At the HSE06 level, a (11-20)-cut slab of LaFe2Si (about 8 Å thick (on the ordered crystal's own axes), with Os for the outermost Fe) (remark: doubtful) shows a WF of 3.51 eV.

At the SOGGA level, the (110) surface plane of Nb3Cr [Fm-3m, No. 225] (11.2 Å film) shows a WF of 4.56 eV.

At the PBEsol level, the (001) surface of MgSn2 [C2/m] (8.6 Å film) (remark: doubtful) shows a WF of 4.22 eV.

At the PBEsol level, the (100) surface plane of Hf3NiGe2 [Pnma, No. 62] (10.6 Å film) shows a WF of 4.30 eV.

According to HISS, the (101) surface plane of BaYCo4P4 [P4/mmm, No. 123] (10.6 Å film) has a WF of 4.62 eV.

At the BEEF-vdW level, the (100) surface plane of YbRu2Si2 [I4/mmm, No. 139] (8.3 Å film) shows a WF of 4.47 eV.

According to r²SCAN, a (110)-cut slab of Sc5GeS4 (about 12 Å thick ({210} on the underlying cubic axes)) has a WF of 2.56 eV.

According to PBEsol, the (101) surface of Mg5Pd [P4/mmm] (12.4 Å film) has a WF of 3.57 eV.